TiC (space group Fm$\bar{3}$m), Ru diffusion via vacancies, on Ti's site, paired with a vacancy of Ti, rich limits set by the pure elements or spontaneous vacancies, ignoring other compounds by PBEsol on r2SCAN geometries (remark: the same calculation in r2SCAN missed its lab check; an upper bound; a lower path may be missing; diffusion in real samples may be far faster) => Q with thermal equilibrium vacancies (Ti-rich limit) 9.37 eV, Q with thermal equilibrium vacancies (C-rich limit) 8.70 eV
AlNi (space group Pm$\bar{3}$m), Fe diffusion via vacancies, on Al's site, paired with a vacancy of Al, rich limits set by the pure elements or spontaneous vacancies, ignoring other compounds by optB86b-vdW on r2SCAN geometries (remark: the same calculation in r2SCAN missed its lab check; diffusion in real samples may be far faster) => Q with thermal equilibrium vacancies (Ni-rich limit) 3.00 eV, Q with thermal equilibrium vacancies (Al-rich limit) 4.06 eV
Mo (space group Im-3m), Ru migration by the vacancy mechanism, on Mo's site, paired with a vacancy of Mo by RPBE on r2SCAN geometries (remark: the same calculation in r2SCAN missed its lab check on differences between solutes) => Q with thermal equilibrium vacancies 3.51 eV, diffusion activation energy at constant vacancy concentration 0.72 eV
TaN (space group P$\bar{6}$m2), Ru diffusion via vacancies, on Ta's site, paired with a vacancy of Ta, rich limits set by the pure elements or spontaneous vacancies, ignoring other compounds by RPBE on r2SCAN geometries (remark: the same calculation in r2SCAN missed its lab check; diffusion in real samples may be far faster) => Q with thermal equilibrium vacancies (Ta-rich limit) 5.32 eV, Q with thermal equilibrium vacancies (N-rich limit) 3.43 eV
NbN (space group P-6m2), Si migration by the vacancy mechanism, on N's site, paired with a vacancy of N, rich limits set by the pure elements or spontaneous vacancies, ignoring other compounds by optB86b-vdW on r2SCAN geometries (remark: the same calculation in r2SCAN missed its lab check; diffusion in real samples may be far faster) => Q with thermal equilibrium vacancies (Nb-rich limit) 5.00 eV, Q with thermal equilibrium vacancies (N-rich limit) 7.67 eV
Al$_{3}$Ti (space group I4/mmm), Ag diffusion via vacancies, on Al's site, paired with a vacancy of Al, rich limits set by the pure elements or spontaneous vacancies, ignoring other compounds by r2SCAN (remark: this method missed its lab check; diffusion in real samples may be far faster) => Q with thermal equilibrium vacancies (Ti-rich limit) 2.88 eV, Q with thermal equilibrium vacancies (Al-rich limit) 3.46 eV
ZrN (space group Fm-3m), Zn migration by the vacancy mechanism, on N's site, paired with a vacancy of N, rich limits set by the pure elements or spontaneous vacancies, ignoring other compounds by RPBE on r2SCAN geometries (remark: the same calculation in r2SCAN missed its lab check; diffusion in real samples may be far faster) => Q with thermal equilibrium vacancies (Zr-rich limit) 2.70 eV, Q with thermal equilibrium vacancies (N-rich limit) 4.67 eV
TaC (space group Fm$\bar{3}$m), Si diffusion via vacancies, on Ta's site, paired with a vacancy of Ta, rich limits set by the pure elements or spontaneous vacancies, ignoring other compounds by RPBE on r2SCAN geometries (remark: the same calculation in r2SCAN missed its lab check; a saddle isn't fully relaxed; diffusion in real samples may be far faster) => Q with thermal equilibrium vacancies (Ta-rich limit) 6.58 eV, Q with thermal equilibrium vacancies (C-rich limit) 6.16 eV
WC (space group P$\bar{6}$m2), Ag diffusion via vacancies, on W's site, paired with a vacancy of W, rich limits set by the pure elements or spontaneous vacancies, ignoring other compounds by RPBE on r2SCAN geometries (remark: the same calculation in r2SCAN missed its lab check; diffusion in real samples may be far faster) => Q with thermal equilibrium vacancies (W-rich limit) 8.94 eV, Q with thermal equilibrium vacancies (C-rich limit) 8.54 eV
TaSi$_{2}$ (space group P6$_{2}$22), Si diffusion via vacancies, self-diffusion, rich limits set by the pure elements or spontaneous vacancies, ignoring other compounds by PBEsol on r2SCAN geometries (remark: the same calculation in r2SCAN missed its lab check; diffusion in real samples may be far faster) => Q with thermal equilibrium vacancies (Ta-rich limit) 2.14 eV, Q with thermal equilibrium vacancies (Si-rich limit) 3.01 eV
Re (space group P6$_{3}$/mmc), Ti diffusion via vacancies, on Re's site, paired with a vacancy of Re by PBEsol on r2SCAN geometries (remark: the same calculation in r2SCAN missed its lab check on differences between solutes) => Q with thermal equilibrium vacancies 4.96 eV, diffusion activation energy at constant vacancy concentration 1.46 eV
NiSi (space group Pnma), Al diffusion via vacancies, on Si's site, paired with a vacancy of Si, axes b < a < c, rich limits set by the pure elements or spontaneous vacancies, ignoring other compounds by PBEsol on r2SCAN geometries (remark: the same calculation in r2SCAN missed its lab check; an upper bound; diffusion in real samples may be far faster) => Q with thermal equilibrium vacancies (Ni-rich limit) 2.39 eV, Q with thermal equilibrium vacancies (Si-rich limit) 3.57 eV
MoSi$_{2}$ (space group I4/mmm), Zn diffusion via vacancies, on Si's site, paired with a vacancy of Si, rich limits set by the pure elements or spontaneous vacancies, ignoring other compounds by r2SCAN (remark: this method missed its lab check; may not be converged with the cell's size; diffusion in real samples may be far faster) => Q with thermal equilibrium vacancies (Mo-rich limit) 2.69 eV, Q with thermal equilibrium vacancies (Si-rich limit) 3.40 eV
W (space group Pm$\bar{3}$n), Cu diffusion via vacancies, on W's site, paired with a vacancy of W by PBEsol on r2SCAN geometries (remark: the same calculation in r2SCAN missed its lab check on differences between solutes) => Q with thermal equilibrium vacancies 6.57 eV, diffusion activation energy at constant vacancy concentration 2.82 eV
CuAl2 (space group I4/mcm), Na migration by the vacancy mechanism, on Al's site, paired with a vacancy of Al, rich limits set by the pure elements or spontaneous vacancies, ignoring other compounds by r2SCAN (remark: this method missed its lab check; an upper bound; diffusion in real samples may be far faster) => Q with thermal equilibrium vacancies (Cu-rich limit) 1.64 eV, Q with thermal equilibrium vacancies (Al-rich limit) 1.88 eV
ScAl$_{3}$ (space group Pm$\bar{3}$m), Mn diffusion via vacancies, on Al's site, paired with a vacancy of Al, rich limits set by the pure elements or spontaneous vacancies, ignoring other compounds by r2SCAN (remark: this method missed its lab check; diffusion in real samples may be far faster) => Q with thermal equilibrium vacancies (Al-rich limit) 2.71 eV, Q with thermal equilibrium vacancies (Sc-rich limit) 2.06 eV
Ru (space group P6$_{3}$/mmc), Ru diffusion via vacancies, self-diffusion by PBEsol on r2SCAN geometries => Q with thermal equilibrium vacancies 5.45 eV
AlRu (space group Pm$\bar{3}$m), Au diffusion via vacancies, on Ru's site, paired with a vacancy of Ru, rich limits set by the pure elements or spontaneous vacancies, ignoring other compounds by r2SCAN (remark: this method missed its lab check; an upper bound; diffusion in real samples may be far faster) => Q with thermal equilibrium vacancies (Ru-rich limit) 3.95 eV, Q with thermal equilibrium vacancies (Al-rich limit) 2.52 eV
Cu (space group Fm$\bar{3}$m), Fe diffusion via vacancies, on Cu's site, paired with a vacancy of Cu by PBEsol on r2SCAN geometries (remark: the same calculation in r2SCAN missed its lab check on differences between solutes) => Q with thermal equilibrium vacancies 2.10 eV, diffusion activation energy at constant vacancy concentration 0.85 eV